Compound & Functional & Remark & Result \\
\hline
Si diffusion via the O–Si⁴⁺–O path at the -0.1%-strained SiO$_{2}$/Si(110) interface (model A, hop around site 12, ∠Si–O–Si = 131° and 129°) & r2SCAN (VASP, relaxed, arrangements: 6, force limit: 0.015, mesh: 3) & - & formation energy E$_{f}$ relative to the atom in bulk crystalline Si 3.81 eV \\
a Σ5(310) grain boundary in Ir with B in hole 1 & r2SCAN & - & excess free volume 0.575 Å; specific grain boundary resistance 0.762 fΩ m² \\
a Σ13(510) grain boundary in Mo with S for its roomy atom & r2SCAN (VASP, on a learned potential's structure, cutoff ev: 450, mesh ang: 32, semicore: True) & - & GB segregation energy E$_{seg}$ per defect -0.92 eV \\
oxygen on the (110) face of molybdenum subjected to +6% strain & BEEF-vdW (VASP, free layers: 2, k points: 12, layers: 4) & - & ΔE$_{ads}$(O, θ = 1/4 ML) -4.11 eV; perpendicular O vibrational frequency at 1/4 ML 407 cm^-1 \\
In_Ge substitutional defect with 1 Ti, 1 Ge and 3 Si nearest neighbors at site 4 in plane 3 of Si$_{0.5}$Ge$_{0.5}$/a-Ti$_{0.33}$(Si,Ge)0.67 interface sample 4 & HSE06 with spin–orbit coupling & - & segregation energy relative to the bulk -0.76 eV; n-SBH change 0.470 eV \\
S jump along Si(0)-Si(2+)-O in model B of the SiO$_{2}$/Si(001) interface (entry 30, with Si-Si distance 2.37 Å and Si-O-Si angle 143°) & HSE06 & - & final-state energy relative to the initial state of the hop 2.29 eV \\
O$_{2}$ on Pd(111) with 3/8 ML of preadsorbed O away from the pair & the mean of r2SCAN and BEEF-vdW & - & activation energy for O$_{2}$ dissociation 0.66 eV; dissociative adsorption energy of O$_{2}$ -0.33 eV; work function before O$_{2}$ adsorption 6.20 eV \\
Pb migration along the O-Si⁴⁺-O path at the Si(110)/SiO$_{2}$ interface (model D, around site 8, Si-O-Si angles 127° and 136°) & HSE06 & the structure didn't stay intact & formation energy E$_{f}$ relative to the atom in bulk crystalline Si 2.36 eV \\
O/Os(0001) adsorption system & the mean of r2SCAN and BEEF-vdW & - & ΔE$_{ads}$(O, θ = 1/4 ML) -2.55 eV; E$_{ads}$(O) from 1/4 to 1/2 ML -2.06 eV; oxygen adsorption energy for the coverage step from 1/2 to 1 ML -1.43 eV; change in surface work function upon adsorption of 1/4 ML 0.01 eV; perpendicular O vibrational frequency at 1/4 ML 507 cm^-1; energy to exchange the top two layers with adsorbed oxygen 0.00 eV per atom \\
O$_{2}$ on Ir(111) with no preadsorbed species & r2SCAN (our DFT code, free layers: 2, k points: 12, layers: 6) & - & activation energy for O$_{2}$ dissociation 0.00 eV; dissociative adsorption energy of O$_{2}$ -3.57 eV; work function before O$_{2}$ adsorption 5.56 eV \\
S for Ge in plane 4 (site 3, with 1 Ge and 3 Si as neighbours) at a contact of amorphous Ti0.33(Si,Ge)0.67 on Si0.5Ge0.5, sample 4 & r2SCAN & - & dopant-induced volume change 1.34 Å3; energy change remaining after removal of the dopant 0.00068 eV; unsigned residual change in volume following dopant removal 0.085 Å3 \\
O hopping along Si⁰-Si³⁺-O at a Si(111)/SiO2 interface, model E (entry 15: Si-Si 2.37 Å, Si-O-Si 124°) at -1.5% strain with charge +1 & HSE06 (CP2K, on relaxed structures, mesh: 1) & - & final-state energy relative to the initial state of the hop 5.90 eV \\
nitrogen diffusion via O-Si⁴⁺-O around site 77 in amorphous SiO$_{2}$ model A (Si-O-Si bond angles of 137° and 126°) & HSE06 (VASP, on a learned potential's structure) & - & final-state energy relative to the initial state of the hop -0.720 eV \\
a (31-40) grain boundary in Ru with O in hole 1 & LDA (VASP, on a learned potential's structure, mesh ang: 32) & - & GB segregation energy E$_{seg}$ per defect -2.10 eV \\
the insertion of SiCl2 into H3Si-SiH3 & MP2 (PySCF) & - & singlet-to-triplet excitation energy of the inserting species 213.40 kJ mol⁻¹ \\
insertion CCl(NH$_{2}$) + H$_{3}$Si–SiH$_{2}$CH$_{3}$ → H$_{3}$Si–CCl(NH$_{2}$)–SiH$_{2}$CH$_{3}$ & CCSD(T) at the basis limit & - & insertion barrier ΔE‡ 31.31 kJ mol⁻¹; ΔE$_{r}$ -210.10 kJ mol⁻¹ \\
oxygen on a monolayer of Rh on Os(0001) at +1.6% strain & r2SCAN (our DFT code) & - & ΔE$_{ads}$(O, θ = 1/4 ML) -2.05 eV; change in surface work function upon adsorption of 1/4 ML 0.52 eV \\
Al_Si defect with 2 Ti and 3 Si in its coordination shell at site 5 in plane 1 of the Si/a-Ti$_{0.50}$Si$_{0.50}$ junction (wide sample 9) & r2SCAN & - & dopant-induced volume change 5.82 Å3; energy change remaining after removal of the dopant 0.0016 eV; unsigned residual change in volume following dopant removal 0.50 Å3 \\
substitutional B on Si site 1 (1 Ti and 4 Si neighbors) in layer 2 of the a-Ti$_{0.50}$Si$_{0.50}$/Si interface (sample 11) & r2SCAN (VASP, relaxed) & - & segregation energy relative to the bulk -0.41 eV; n-SBH change 0.06 eV; dopant-induced volume change -15.5 Å3 \\
oxygen on a monolayer of Ir on Pd(111) & the mean of r2SCAN and BEEF-vdW & - & ΔE$_{ads}$(O, θ = 1/4 ML) -2.20 eV; E$_{ads}$(O) from 1/4 to 1/2 ML -1.70 eV; oxygen adsorption energy for the coverage step from 1/2 to 1 ML -0.77 eV; change in surface work function upon adsorption of 1/4 ML 0.14 eV; perpendicular O vibrational frequency at 1/4 ML 442 cm^-1; energy to exchange the top two layers with adsorbed oxygen 0.13 eV per atom \\
B hopping along Si⁰-Si³⁺-O at a Si(110)/SiO2 interface, model E (entry 6: Si-Si 2.39 Å, Si-O-Si 125°) with charge +1 & HSE06 (VASP, on a learned potential's structure) & - & final-state energy relative to the initial state of the hop -0.530 eV \\
Σ11(113) Ir grain boundary with O segregated to interstitial site 1 & HSE06 (our DFT code, on a learned potential's structure, mesh ang: 24) & - & GB segregation energy E$_{seg}$ per defect -2.31 eV; grain boundary formation energy -2.35 J/m2 \\
Sb for Ge in plane 3 (site 4, with 4 Si as neighbours) at a contact of amorphous Ni0.50(Si,Ge)0.50 on Si0.5Ge0.5, sample 2 & r2SCAN & - & dopant-induced volume change 7.83 Å3; energy change remaining after removal of the dopant -0.0028 eV; unsigned residual change in volume following dopant removal 0.049 Å3 \\
oxygen on the (111) face of platinum subjected to -1% strain & BEEF-vdW (Quantum ESPRESSO, free layers: 3, k points: 12, layers: 6) & - & ΔE$_{ads}$(O, θ = 1/4 ML) -0.94 eV \\